At the r²SCAN level, amorphous Si$_2$N$_2$O with one added In atom (in the +3 charge state, mean over the most stable site of each cell) (remark: this method missed its lab check; a learned potential made the glass; the guest binds to a flaw of the glass in some cells) shows a d$_{min}$(In–X), X = any neighbouring atom of 2.08 angstrom.
According to rev-vdW-DF2, Ta/1H-NbS$_2$ monolayer with one upper-face S monovacancy (one Ta atom, no substrate) (remark: not checked against measurements; from below, a trap on the path costs more to leave) has a crossing barrier from the upper face to the lower face, with the landed adatom as initial state of 1.37 eV and a bottom-to-top penetration barrier (E$_b$) from the as-landed adsorbed state of 1.48 eV.
According to rev-vdW-DF2, BuNH2 adsorbed on Ru(0001), with a quarter layer of O in hcp hollows (2×2) (adsorbed as the whole molecule, 0.99 per square nanometre) (remark: not checked against measurements) has an adsorption energy, negative when adsorption is favourable of -1.77 eV.
According to B2GP-PLYP-D3(BJ)//ωB97X-D3(BJ), the gas-phase ion-pair formation e⁻ + SiCl3(OSiMe3) → SiCl2(OSiMe3)⁺ + Cl⁻ + e⁻ (remark: not checked against measurements) has a thermochemical threshold at 0 K of 8.17 eV.